[GGA-PBEsol] PbTl2Se2O8 (R-3m): elastic Debye temperature = 150.8 K
[GGA-PBEsol] Ga4Al2N3P3 (C222): elastic Debye temperature = 520.7 K